Simulation summary

compound & space group & case & theory & remark & result \\
\hline
gallium arsenide & F$\bar{4}$3m & V_Ga defect at the 30° Shockley partial with Ga core, Burgers vector 1/6⟨112⟩, line along ⟨110⟩, glide plane (111), core structure: glide set, with its core atoms paired along the line, one defect per 16.0 Å of line & r2SCAN meta-GGA & not checked against measurements & Fermi level above the bulk VBM at which the defect in the bulk changes between charge states +1 and -1 0.19 eV; Fermi level above the bulk VBM at which the defect in the bulk changes between charge states -1 and -2 0.30 eV; Fermi level above the bulk VBM at which the defect in the bulk changes between charge states -2 and -3 0.53 eV \\
silicon & Fd$\bar{3}$m & Al_i at the 30° Shockley partial, Burgers vector 1/6⟨112⟩, line along ⟨110⟩, glide plane (111), core structure: glide set, with its core atoms paired along the line, one defect per 15.4 Å of line & r2SCAN meta-GGA & not checked against measurements & charge transition level ε(+1/0) at the dislocation core, relative to the bulk VBM 0.60 eV \\
silicon carbide & P6$_3$mc & Si vacancy at the C core of the basal 30° Shockley partial, 4H polytype, Burgers vector 1/3⟨1-100⟩, line along ⟨11-20⟩, glide plane (0001), core structure: glide set, with its core atoms paired along the line, one defect per 12.3 Å of line & r2SCAN meta-GGA & not checked against measurements; a neighbour fills the vacancy at the core or in the bulk & charge transition level ε(+1/0) at the dislocation core, relative to the bulk VBM 0.99 eV; charge transition level ε(0/-1) at the dislocation core, relative to the bulk VBM 1.66 eV; Fermi level above the bulk VBM at which the defect in the bulk changes between charge states +2 and +1 0.93 eV; Fermi level above the bulk VBM at which the defect in the bulk changes between charge states +1 and -1 1.42 eV; Fermi level above the bulk VBM at which the defect in the bulk changes between charge states -1 and -2 2.01 eV; Fermi level above the bulk VBM at which the defect in the bulk changes between charge states -2 and -3 2.33 eV \\
GaN & P63mc & In on Ga's site at the threading edge (a-type) dislocation, Burgers vector 1/3⟨11-20⟩, line along [0001], glide plane (1-100), core structure: 5/7 ring, one defect per 10.4 Å of line & r2SCAN meta-GGA & not checked against measurements; the core itself may hold these carriers & charge transition level ε(0/-1) at the dislocation core, relative to the bulk VBM 1.86 eV \\